First-principles data

- Cd3SbCl3 (#6): TASK hole conductivity effective mass (directional harmonic mean) 0.321 m_e
- In5NP4 (I-4): DFT (r2SCAN) hole conductivity effective mass (directional harmonic mean) 0.134 m_e